According to RPBE, a single Mn adatom on Ru(0001), with a full layer of H in fcc hollows (unreacted with the surface) (remark: the same calculation in r2SCAN+rVV10 missed its lab check; rests on an intact structure that is metastable against reacting with the surface) has a binding energy against the free atom (positive if bound) of 2.04 eV.
At the harmonic transition-state theory on optB88-vdW//rev-vdW-DF2 level, the decomposition of surface-bound MoF$_{6}$ to surface-bound MoF$_{5}$ and F on Mo(321) with 16.2 coadsorbed B atoms per nm² (lateral cell area: 1.11 nm²) (remark: the same calculation in rev-vdW-DF2 missed its lab check on clean surfaces' barriers; the surface itself rearranges; the search may have missed a lower arrangement of the layer; DFT didn't follow the whole path; may be too fast, as any rise to the separated fragments isn't counted) shows a log10 of the forward rate constant in s⁻¹ (200 °C) of 1.1, a log10 of the forward rate constant in s⁻¹ (300 °C) of 3.0, a log10 of the forward rate constant in s⁻¹ (400 °C) of 4.3 and a log10 of the reaction probability per collision from the gas (300 °C) of 0.0.
According to r2SCAN+rVV10, monolayer NbOClBr in the NbOI$_{2}$ structure with alternating Cl and Br bridges and metal–metal dimers across the Cl bridges (in a form with the cell's two metals shifted opposite ways, on the polar form's lattice) (remark: not checked against measurements) has an energy relative to the polar form of 8.46 meV per 8-atom cell.
At the DD-RSH-CAM level, a $\mathrm{Pd_{Ta}}$ center in LiNbO3-type lithium tantalate shows a distance from the Pd atom to its nearest neighbour, O (charge -3) of 2.15 Å, a displacement of the Pd atom from the lattice site (charge -3) of 0.13 Å, a distance from the Pd atom to its nearest neighbour, O (charge -4) of 2.18 Å, a displacement of the Pd atom from the lattice site (charge -4) of 0.11 Å, a distance from the Pd atom to its nearest neighbour, O (charge -5) of 2.04 Å and a displacement of the Pd atom from the lattice site (charge -5) of 1.32 Å.